Calculated properties

| formula | case | method | remark | result |
|---|---|---|---|---|
| the gas-phase protolysis Ni(CH2CHCH2)Cp + CH3SH → Ni(CH2CHCH2)(CH3S) + CpH | - | PBE0-D3(BJ)//ωB97X-D3(BJ) | the same calculation in ωB97M-V missed its lab check on activation energies; the saddle lies below the separated products; part of the path wasn't followed, so the barrier may be higher | activation enthalpy at 298 K (from separated reactants, singlet path) 36.8 kJ/mol |
| the gas-phase protolysis WO(NH2)2Cl2 + NH3 → WO(NH2)3Cl + HCl | - | CCSD(T)//ωB97X-D3(BJ) | the same calculation in ωB97M-V missed its lab check on activation energies; its basis overbinds saddles with such heavy atoms, so the barrier is probably too low | activation enthalpy at 298 K (from separated reactants, singlet path) 35.4 kJ/mol |
| gas-phase silyl group transfer between SiH3N(CH3)2 and Si2Cl6 producing SiH3SiCl3 and SiCl3N(CH3)2 | - | r²SCAN-D4//ωB97X-D3(BJ) | not checked against measurements | activation enthalpy at 298 K (from separated reactants, singlet path) 117.3 kJ/mol |
| bimolecular gas-phase O-transfer step from IrCl(CO)2 + N2O to IrOCl(CO)2 + N2 | - | PBE0-D3(BJ)//ωB97X-D3(BJ) | the same calculation in ωB97M-V missed its lab check on activation energies; part of the path wasn't followed, so the barrier may be higher; strong spin-orbit coupling is left out; a far lower saddle may exist | activation enthalpy at 298 K (from separated reactants, singlet path) 107.6 kJ/mol |
| gas-phase oxidative addition Ir(hfac)(CO)2 + SiH4 → IrH(SiH3)(hfac)(CO)2, hfac = 1,1,1,5,5,5-hexafluoropentane-2,4-dionate | hfac: hexafluoroacetylacetonate | r²SCAN-D4//ωB97X-D3(BJ) | the same calculation in ωB97M-V missed its lab check on activation energies | activation enthalpy at 298 K (from separated reactants, singlet path) 45.2 kJ/mol |
| the gas-phase protolysis Al(CH3CH(CH3)O)(CH3)2 + PH3 → Al(CH3CH(CH3)O)(CH3)(PH2) + CH4 | - | PW6B95-D3(BJ)//ωB97X-D3(BJ) | the same calculation in ωB97M-V missed its lab check on activation energies | activation enthalpy at 298 K (from separated reactants, singlet path) 93.3 kJ/mol |
| gas-phase formation of TaF2I3 and HI from TaFI4 and HF by protonolysis | - | PW6B95-D3(BJ)//ωB97X-D3(BJ) | the same calculation in ωB97M-V missed its lab check on activation energies | activation enthalpy at 298 K (from separated reactants, singlet path) 3.8 kJ/mol |
| gas-phase formation of SiH(CH3)(NH2)2 and CH4 from SiH(CH3)2(NH2) and NH3 by protonolysis | - | CCSD(T)//ωB97X-D3(BJ) | the same calculation in ωB97M-V missed its lab check on activation energies | activation enthalpy at 298 K (from separated reactants, singlet path) 187.7 kJ/mol |
| gas-phase addition Mo((CH3)3CN)2Cl2 + Si2H6 → Mo(SiH3NC(CH3)3)((CH3)3CN)(SiH3)Cl2 | - | ωB97M-V//ωB97X-D3(BJ) | not checked against measurements | activation enthalpy at 298 K (from separated reactants, singlet path) 103.5 kJ/mol |
| gas-phase formation of Al(CH3)2Br and CH4 from Al(CH3)3 and HBr by protonolysis | - | CCSD(T)//ωB97X-D3(BJ) | the same calculation in ωB97M-V missed its lab check on activation energies; its basis overbinds saddles with such heavy atoms, so the barrier is probably too low | activation enthalpy at 298 K (from separated reactants, singlet path) -0.8 kJ/mol |
| the gas-phase protolysis ScCp2Cl + HI → ScCpClI + CpH | - | r²SCAN-D4//ωB97X-D3(BJ) | the same calculation in ωB97M-V missed its lab check on activation energies; the saddle lies below the separated products | activation enthalpy at 298 K (from separated reactants, singlet path) -12.4 kJ/mol |
| gas-phase addition reaction of WOCl4 with HF giving W(OH)Cl4F | - | r²SCAN-D4//ωB97X-D3(BJ) | not checked against measurements | activation enthalpy at 298 K (from separated reactants, singlet path) 52.1 kJ/mol |
| gas-phase silyl group transfer between NbBr5 and SiHCl3 producing Nb(SiCl3)Br4 and HBr | - | r²SCAN-D4//ωB97X-D3(BJ) | not checked against measurements | activation enthalpy at 298 K (from separated reactants, singlet path) 116.6 kJ/mol |
| gas-phase abstraction pathway from SiCl(CH3)3 + CH3 to Si(CH3)3 + CH3Cl | - | ωB97M-V//ωB97X-D3(BJ) | this method missed its lab check on activation energies | activation enthalpy at 298 K (from separated reactants, doublet path) 167.4 kJ/mol |
| gas-phase ligand-exchange reaction WO2Cl2 + SiH2Cl2 → WH(O)2Cl + SiHCl3 | - | PBE0-D3(BJ)//ωB97X-D3(BJ) | not checked against measurements | activation enthalpy at 298 K (from separated reactants, singlet path) 92.4 kJ/mol |
| gas-phase abstraction pathway from Si(CH3)4 + NH2 to Si(CH2)(CH3)3 + NH3 | - | r²SCAN-D4//ωB97X-D3(BJ) | the same calculation in ωB97M-V missed its lab check on activation energies | activation enthalpy at 298 K (from separated reactants, doublet path) 11.2 kJ/mol |
| gas-phase oxygen transfer Cu(hfac) + N2O → CuO(hfac) + N2 | hfac: hexafluoroacetylacetonate | PW6B95-D3(BJ)//ωB97X-D3(BJ) | the same calculation in ωB97M-V missed its lab check on activation energies; spin-contaminated; part of the path wasn't followed, so the barrier may be higher; a far lower saddle may exist | activation enthalpy at 298 K (from separated reactants, singlet path) 90.4 kJ/mol |
| gas-phase reaction of Cp2WH2 with TiCl4 to give Cp2W(H)Cl and TiHCl3 | - | PW6B95-D3(BJ)//ωB97X-D3(BJ) | not checked against measurements; the saddle lies below the separated products | activation enthalpy at 298 K (from separated reactants, singlet path) 73.1 kJ/mol |
| the gas-phase protolysis SnCl2 + PH3 → Sn(PH2)Cl + HCl | - | CCSD(T)//ωB97X-D3(BJ) | the same calculation in ωB97M-V missed its lab check on activation energies; the saddle lies below the separated products; its basis overbinds saddles with such heavy atoms, so the barrier is probably too low | activation enthalpy at 298 K (from separated reactants, singlet path) 83.0 kJ/mol |
| gas-phase ligand-exchange reaction SiF4 + BBr3 → SiBrF3 + BBr2F | - | PW6B95-D3(BJ)//ωB97X-D3(BJ) | not checked against measurements | activation enthalpy at 298 K (from separated reactants, singlet path) 109.6 kJ/mol |
| gas-phase formation of WO2(PH2)Cl and HCl from WO2Cl2 and PH3 by protonolysis | - | PBE0-D3(BJ)//ωB97X-D3(BJ) | the same calculation in ωB97M-V missed its lab check on activation energies | activation enthalpy at 298 K (from separated reactants, singlet path) 99.2 kJ/mol |
| gas-phase formation of BH2CH3 and CH4 from BH(CH3)2 and H2 by protonolysis | - | r²SCAN-D4//ωB97X-D3(BJ) | the same calculation in ωB97M-V missed its lab check on activation energies | activation enthalpy at 298 K (from separated reactants, singlet path) 83.7 kJ/mol |
| gas-phase formation of Ta(CH3S)(CH3)3Cl and HCl from Ta(CH3)3Cl2 and CH3SH by protonolysis | - | PW6B95-D3(BJ)//ωB97X-D3(BJ) | the same calculation in ωB97M-V missed its lab check on activation energies | activation enthalpy at 298 K (from separated reactants, singlet path) 72.8 kJ/mol |
| the gas-phase reaction Mo(MeCp)(CO)(NO) + SiH3NHSiH3 → MoH(N(SiH3)2)(MeCp)(CO)(NO) | second reactant: a molecular model of an imide bridge; surface modeled: silicon nitride | PW6B95-D3(BJ)//ωB97X-D3(BJ) | not checked against measurements | activation enthalpy at 298 K (from separated reactants, singlet path) -25.1 kJ/mol |